{"compound": "Sr3Hf2SnO9 (strontium hafnium tin oxide)", "space_group": "P-3m1, #164", "system": "biaxially strained by +0.8% in the (0001) plane", "method": "DFT-PBEsol", "remark": "doubtful", "orientationally averaged effective hole mass (harmonic average) [m_0]": 1.171}
{"compound": "SnHfS3Se", "space_group": "P3m1, #156", "system": "uniaxial strain ε = +2.4% along [1-100]", "method": "DFT-PBEsol", "orientationally averaged effective hole mass (harmonic average) [m_0]": 0.301}